## c-silicon, boron–cobalt complex (B_Si–Co_i), charge 0, spin 1, about C3v symmetry, nucleus: Si with 1 B at 2.09 Å and 3 Si at 2.39 Å, 4.26 Å from the atom with the most spin
r²SCAN on HSE06 geometries results
∫(ρ↑ − ρ↓) dV over the atom's Voronoi cell: -0.002 electrons

## 4H-silicon carbide, chlorine–hydrogen complex (Cl_C–H_i), 4H polytype, charge +1, spin 1/2, on the quasi-cubic site of C, about C1 symmetry, nucleus: Si with 4 C at 1.88 to 1.89 Å, 4.88 Å from the atom with the most spin
HSE06 results
∫(ρ↑ − ρ↓) dV over the atom's Voronoi cell: 0.009 electrons
PAW-sphere s spin population of the atom: 0.004 electrons
local p-channel spin population (PAW-sphere projection): 0.003 electrons

## monoclinic hafnium oxide, iron dopant on a hafnium site (Fe_Hf), charge +1, spin 5/2, about C1 symmetry, nucleus: Hf with 7 O at 2.04 to 2.25 Å, 3.13 Å from the atom with the most spin
DD-PBE0 on HSE06 geometries results
∫(ρ↑ − ρ↓) dV over the atom's Voronoi cell: 0.001 electrons